* layered hexagonal (held flat) GaN with Y on 16.7% of the cation sites, clamped to the wurtzite phase's (0001) plane at +1% biaxial strain, one quasi-random Ga40Y8N48 cell: r2SCAN+rVV10 average Bader charge per Ga atom 1.66 e, average Bader charge per Y atom 1.99 e, average Bader charge per N atom -1.72 e
* layered hexagonal (held flat) Ga0.75Sc0.25N with Lu on 8.33% of the cation sites, stress-free, one quasi-random Ga32Sc12Lu4N48 cell: r2SCAN+rVV10 average Bader charge per Ga atom 1.67 e, average Bader charge per Lu atom 1.95 e, average Bader charge per Sc atom 1.90 e, average Bader charge per N atom -1.75 e
* wurtzite GaN with Fe on 25% of the cation sites, stress-free, one quasi-random Ga36Fe12N48 cell: r2SCAN+rVV10 (remark: an electronic state is unsure) average Bader charge per Ga atom 1.67 e, average Bader charge per Fe atom 1.55 e, average Bader charge per N atom -1.64 e
* wurtzite-structure GaN containing 8.33 at.% lithium and 16.7 at.% hafnium relative to total cations, fully relaxed, single Ga36Hf8Li4N48 SQS: r2SCAN+rVV10 average Bader charge per Ga atom 1.65 e, average Bader charge per Hf atom 2.33 e, average Bader charge per Li atom 0.88 e, average Bader charge per N atom -1.70 e
* wurtzite GaN with Lu on 8.33% of the cation sites, (0001) film at -3% biaxial strain, one quasi-random Ga44Lu4N48 cell: r2SCAN+rVV10 average Bader charge per Ga atom 1.67 e, average Bader charge per Lu atom 1.93 e, average Bader charge per N atom -1.69 e
* GaN with 20.8% cation-site Sc doping in the layered-hexagonal (h-BN-type) phase, layers held planar, fully relaxed, single Ga38Sc10N48 SQS: r2SCAN+rVV10 average Bader charge per Ga atom 1.69 e, average Bader charge per Sc atom 1.90 e, average Bader charge per N atom -1.73 e
* cubic (zinc blende) GaN with 2.08% cation substitution by Mg and 2.08% anion substitution by O, fully relaxed, single Ga47MgN47O SQS: r2SCAN+rVV10 average Bader charge per Ga atom 1.66 e, average Bader charge per Mg atom 1.70 e, average Bader charge per N atom -1.66 e, average Bader charge per O atom -1.41 e
* layered hexagonal (held flat) GaN with Ti on 18.8% of the cation sites and compensating vacancies on 6.25% of the cation sites, stress-free, one quasi-random Ga36Ti9N48 cell: r2SCAN+rVV10 average Bader charge per Ga atom 1.71 e, average Bader charge per Ti atom 2.07 e, average Bader charge per N atom -1.67 e
* layered hexagonal (held flat) GaN with Gd on 16.7% of the cation sites, clamped to the wurtzite phase's (0001) plane at -1% biaxial strain, one quasi-random Ga40Gd8N48 cell: r2SCAN+rVV10 average Bader charge per Ga atom 1.64 e, average Bader charge per Gd atom 1.91 e, average Bader charge per N atom -1.69 e
* sphalerite-structure GaN:(Mg,Ti) with 12.5 at.% Mg and 12.5 at.% Ti relative to all cations, fully relaxed, single Ga36Mg6Ti6N48 SQS: r2SCAN+rVV10 average Bader charge per Ga atom 1.64 e, average Bader charge per Ti atom 2.03 e, average Bader charge per Mg atom 1.69 e, average Bader charge per N atom -1.70 e
* wurtzite GaN with 25% Sc on the cation sublattice, the Sc atoms occupying only every other basal plane, relaxed lattice, Ga36Sc12N48 simulation cell: r2SCAN+rVV10 average Bader charge per Ga atom 1.65 e, average Bader charge per Sc atom 1.89 e, average Bader charge per N atom -1.71 e
* wurtzite GaN with Zn on 8.33% of the cation sites and Hf on 8.33% of the cation sites, (0001) film at 0% biaxial strain, one quasi-random Ga40Zn4Hf4N48 cell: r2SCAN+rVV10 average Bader charge per Ga atom 1.66 e, average Bader charge per Zn atom 1.12 e, average Bader charge per Hf atom 2.33 e, average Bader charge per N atom -1.67 e
* monoclinic (P21/c) Hf0.5Zr0.5O2 with Ga on 3.12% of the cation sites and Ta on 3.12% of the cation sites, stress-free, one quasi-random Hf15Zr15GaTaO64 cell: r2SCAN+rVV10 average Bader charge per Ga atom 2.02 e, average Bader charge per Hf atom 2.72 e, average Bader charge per Zr atom 2.68 e, average Bader charge per Ta atom 3.04 e, average Bader charge per O atom -1.35 e
* GaN (wurtzite), B content 8.33% of cation sites, (0001)-oriented film at -3% biaxial strain, single Ga44B4N48 special quasirandom structure: r2SCAN+rVV10 average Bader charge per Ga atom 1.67 e, average Bader charge per B atom 2.23 e, average Bader charge per N atom -1.72 e
* GaN (wurtzite), In content 16.7% of cation sites, (0001)-oriented film at -1% biaxial strain, single Ga40In8N48 special quasirandom structure: r2SCAN+rVV10 average Bader charge per Ga atom 1.66 e, average Bader charge per In atom 1.57 e, average Bader charge per N atom -1.65 e
* P42/nmc-phase Hf0.5Zr0.5O2 with 3.12% Ga and 3.12% Sc cation substitution, compensated by vacancies on 1.56% of the O sites, fully relaxed, single Hf15Zr15GaScO63 SQS: r2SCAN+rVV10 average Bader charge per Ga atom 2.00 e, average Bader charge per Hf atom 2.73 e, average Bader charge per Zr atom 2.69 e, average Bader charge per Sc atom 2.13 e, average Bader charge per O atom -1.36 e